Calculated properties

The etch step (*O)3Si(CH3) + HF(g) + HF(g) → (*O)3SiF + CH4(g) + HF(g) (HF replacing CH3, with a second HF as the proton's relay) on amorphous SiO2 with 4.1 × 10¹⁴ Si-CH3 groups/cm² (at the Si atom initially coordinated to three O at 1.62, 1.64 and 1.67 Å and one C at 1.85 Å, breaking the 1.85 Å bond, 1.45 nm² supercell) was studied in rev-vdW-DF2//r2SCAN+rVV10 (remark: not checked against measurements; may include the release of crowding strain; one patch of a glass that a learned potential made; one site of one small amorphous model), where its reaction energy from separated reactants to separated products equals -1.55 eV, its energy of the adsorbed products relative to the separated reactants equals -1.94 eV and its desorption energy E_des of both gas-phase products equals 0.39 eV.
PdSr2 in No. 62 (r2SCAN-optimized geometry with lattice parameters b < a < c) was studied in r2SCAN+SOC + Boltzmann transport with a constant relaxation time (remark: the same calculation in r2SCAN missed its lab check on Hall coefficients for a constant mean free path), where its normal Hall coefficient at 295 K (low field along a, negative for n-type conduction) equals -4.70 ×10⁻¹⁰ m³/C, its ordinary low-field Hall coefficient R_H for B ∥ b at 295 K (negative for electrons) equals -5.05 ×10⁻¹⁰ m³/C, its weak-field ordinary Hall constant at 295 K for a c-axis field (positive if hole-like) equals -14.1 ×10⁻¹⁰ m³/C and its ordinary R_H at 295 K (low-field limit, directional average, negative if electron-like) equals -7.95 ×10⁻¹⁰ m³/C.
Within scalar-relativistic CCSD(T), an isolated neutral F–Mo atom pair (lowest electronic state found, head-on collision, vs. center-of-mass energy) (remark: not checked against measurements) is found to have a distance of closest approach at 1000 eV of 0.4552 Å.
Within transition-state theory on HSE06-D3(BJ)//r2SCAN+rVV10, the reaction H* + H* → H2(g) (recombinative desorption) at two neighbouring rebonded atoms at a step's foot (Ge-H and Ge-H) on H-terminated Si(001)-(2×1) with rebonded SB steps (4.73 nm² supercell) (remark: r2SCAN+rVV10 missed its lab check on barriers) is found to have a log10(k/s⁻¹) at 400 °C of 1.9, a log10(k/s⁻¹) at 600 °C of 4.8, a log10(k/s⁻¹) at 800 °C of 6.6 and a log10(k/s⁻¹) at 1000 °C of 7.9.
Li2RhAl in F-43m was studied in r2SCAN + Boltzmann transport with electron-phonon scattering (remark: this method missed its lab check on Hall coefficients for a constant mean free path), where its weak-field ordinary Hall coefficient at 295 K equals 0.411 ×10⁻¹⁰ m³/C and its phonon-limited μ_H(295 K) equals 5.6 cm² V⁻¹ s⁻¹.
Within PBE0-D3(BJ)//ωB97X-D3(BJ), gaseous InMe2(NH3) (name: amminedimethylindium) (remark: not checked against measurements) is found to have a vertical IP of 6.00 eV, a first adiabatic ionization energy of 5.02 eV, a VEA of 0.33 eV, an AEA to a weakly bound anionic complex of fragments of 0.86 eV and a vertical photodetachment energy of the anion (loosely associated fragments) of 1.59 eV.
Within r2SCAN-D4//PBE0-D3(BJ), the gas-phase reaction ReBr5 → ReBr4 + Br (remark: a ground state's spin is unsure) is found to have a DH_298 (bond dissociation enthalpy) of 216.2 kJ mol⁻¹.
Within CCSD(T)//ωB97X-D3(BJ), the reaction CF2BrI(g) + e⁻ → CFBrI⁻(g) + F(g) (remark: not checked against measurements) is found to have a thermochemical threshold at 0 K of 2.31 eV.
An O atom (bonded to 4 In at 2.10 to 2.33 Å) in amorphous multicomponent oxide with In, Ga and Zn cations in a mole ratio of 2:1:1 (quenched structure 3, no defects) was studied in DFT (r2SCAN) (remark: such values missed their lab check; a learned potential made the glass), where its C_Q (e²qQ/h) of ¹⁷O equals 2.45 MHz and its asymmetry parameter η of the electric field gradient tensor equals 0.57.
Ta(NH)F2 on N-terminated ε-TaN(10-11) was studied in optB88-vdW//rev-vdW-DF2 (remark: the same calculation in rev-vdW-DF2 missed its lab check), where its formation energy w.r.t. Ta(s) + HF(g) + NH3(g) + H2(g) equals -5.80 eV.
Within rev-vdW-DF2, SiFI adsorbed on Ni/Si-terminated NiSi(010) (axes b < a < c) (remark: some starts fell apart, so it may be short-lived) is found to have a Bader charge on the adsorbate (net) of -0.19 e, a ΔWF on adsorption, 1.16 nm² per adsorbate of 0.03 eV and a harmonic ν_max of the adsorbate of 824 cm-1.
Within DFT (r2SCAN), an In atom (neighbours O at 2.08, 2.12, 2.19, 2.19, 2.22 and 2.29 Å; nearest metal In at 3.01 Å; 4.08 Å from the defect) at interstitial H (charge 0; as H on metal; nearest metals In at 2.0 Å, In at 2.1 Å, Zn at 3.1 Å, In at 3.2 Å and In at 3.5 Å) in amorphous In-Zn-O with In:Zn = 5:1 (remark: a learned potential made the glass; the structure isn't a minimum in HSE06; this form is never the stable one in HSE06) is found to have a site-projected s spin magnetisation (PAW sphere) of -0.002 electrons, a n_p↑ − n_p↓ within the atomic PAW sphere of 0.001 electrons and a d-orbital spin population in the atom's PAW sphere of 0.005 electrons.
Within optB86b-vdW on r2SCAN geometries, Ru migration by the vacancy mechanism in Ru in P63/mmc (self-diffusion) (remark: not checked against measurements) is found to have a migration energy for three-dimensional diffusion of 2.29 eV.
Within r2SCAN on r2SCAN+rVV10 geometries, a surface Ge atom (bonded to 3 Ge, and to Cl of the adsorbate; 0.5 Å below the adsorbate-free surface's top heavy atom) beside the adsorbed product of the step MoO2Cl2 → MoO2Cl* + Cl* on clean Ge(100)-p(2×2) surface with asymmetric dimers (coverage = 0.78/nm2) (remark: the product may have lower forms) is found to have a net Bader charge of the germanium atom in the ground state of 0.45 e and a final-state partial charge on Ge from Bader analysis, including the charge of the core hole of 0.20 e.
the gas-phase dissociation Hf(NHMe)(OMe)3⁻ → Hf(NHMe)(OMe)2 + OCH3⁻ was studied in ωB97M-V//ωB97X-D3(BJ) (remark: not checked against measurements; the ion is at best metastable), where its ΔE_diss(0 K) equals 2.99 eV.
gaseous SeF3 (name: selenium trifluoride) was studied in r2SCAN-D4//ωB97X-D3(BJ) (remark: this method's mean absolute error is over its lab check's limit), where its EA (adiabatic) equals 2.97 eV.